Simulation summary

1. Cu2ZnCr8TiS16 (001) (P-4m2): DFT (r2SCAN) surface energy 0.64 J/m²
2. MnWSiS6 (Pc): r2SCAN+rVV10 volume 23.0 Å³ per atom
3. Li4AsH (Cmc2_1): r2SCAN+rVV10 net moment 0.00 μB per atom
4. YCu3Ge2 (P6/mmm): DFT (r2SCAN) volume 15.9 Å³ per atom
5. Cs5Ni2Fe3O10 (Cc): r2SCAN+U (remark: the magnetic order is undecided) largest atomic moment 3.63 μB, magnetisation 0.00 T, lead of parallel spins over the best other order -60 meV per magnetic atom
6. Cr2Mo4O9 (P-3): r2SCAN+U energy of formation -2.07 eV per atom
7. Pt2CuBe (Fm-3m): DFT (PBEsol) net moment 0.00 μB per atom
8. Ca4GeSi4O14·5H2O (P1): r2SCAN+rVV10 volume 9.7 Å³ per atom
9. ZnNi2ZrO5 (Cmcm): r2SCAN+U computed band gap 2.56 eV
10. LiMn7Se8 (Fm-3m): DFT (r2SCAN) volume 19.7 Å³ per atom
11. Ga2HfTe5 (P2_1/m), no spin: r2SCAN+rVV10 volume 31.7 Å³ per atom
12. ZnFe2S4 (Ama2): DFT (r2SCAN) shear modulus 21 GPa, Young's modulus 54 GPa
13. Cu2Be2GeO5 (P2_1/m): DFT (r2SCAN) energy of formation -1.83 eV per atom
14. ZrMoGa3 (C2/m): DFT (r2SCAN) computed band gap 0.00 eV
15. RbAgCl3 (I4/mmm): HSEsol volume 25.7 Å³ per atom
16. Cu2TiO3(SeO3) (P-1): r2SCAN+rVV10 energy of formation -1.51 eV per atom
17. TmScMn2C2 (P-4m2): DFT (r2SCAN) density 6.46 g/cm³, energy above competing phases 40 meV/atom, states at Fermi level 0.26 per eV per atom
18. Ba6Si2OS (P2_1/c): diffusion Monte Carlo on cohesion (with LDA's fixed nodes) cohesive energy by diffusion Monte Carlo 3.73 eV per atom
19. GaSiBO5 (C2/c): DFT (r2SCAN) density 3.37 g/cm³, energy above competing phases 97 meV/atom, cohesive energy 5.99 eV/atom
20. AgTiVO5 (C2/m): DFT (r2SCAN) energy of formation -2.38 eV per atom
21. orthorhombic LISe: G₀W₀@r2SCAN computed excess of the least direct gap over the band gap by G0W0, before the exciton 0.00 eV
22. Zn3InGaN4 (Pca2_1): DFT (r2SCAN) energy of formation -0.15 eV per atom
23. Tm3ScV4Ge4 (P4mm): DFT (r2SCAN) energy of formation -0.70 eV per atom
24. AuGeP (Cc): AFQMC on cohesion (with the RPA's size correction) cohesive energy by AFQMC 3.79 eV per atom, share of the cohesive energy that comes from correlation 61 %
25. stannite Cu2HgSiTe4: r2SCAN+rVV10 computed least direct gap 0.33 eV
26. Rh4SnV3O16 (Pmm2): DFT (r2SCAN) (remark: the magnetic order is undecided) net moment 0.04 μB per atom
27. YZn2MoO6 (Pca2_1): DFT (r2SCAN) density 5.59 g/cm³, energy above competing phases 57 meV/atom, cohesive energy 5.34 eV/atom, states at Fermi level 0.07 per eV per atom
28. ReSi18N30H11 (P1): DFT (r2SCAN) computed band gap 2.96 eV
29. Mn2GaAl(AsO4)4 (C2): r2SCANh density 3.61 g/cm³
30. AuNbSe4 (P6_3/mmc): r2SCAN+rVV10 volume 22.3 Å³ per atom
31. ScAs3S6 (P3): r2SCAN+rVV10 volume 25.1 Å³ per atom
32. K8Ti9Te18 (Cm): r2SCAN+rVV10 energy of formation -1.02 eV per atom